Computed values

formula  symmetry  case  functional  density of states within about 0.4 eV of the Fermi level [states/eV per atom]
Ta₂Sn₃S₂Se₈  P3m1, #156  neutral selenium-site vacancy (V(Se)) (site 6 of 8), 45-atom cell  HSE12s  0.270
Bi2O2Te  I4/mmm  Cl substituting for O, 1 in 10  GGA-PBEsol  0.144